crystal; symmetry; functional; excess enthalpy over a mechanical mixture of F-43m HgTe and F-43m HgS [meV/atom]
ordered HgTe0.5S0.5; P-4m2; PBEsol+D3; 29.81